Simulation summary

compound	theory	workfunction [eV]
full-Heusler MnCo2Ge(210) slab	r²SCAN	4.15